Task: estimate the PET-OMat-S (machine-learned potential) result for Mg4TaAg5 (P4/mmm, no. 123).
Answer: bulk modulus 75 GPa

Task: estimate the r²SCAN+D3(BJ) result for S (C2/c).
Answer: hole mass (harmonic mean over directions) 1.871 m_e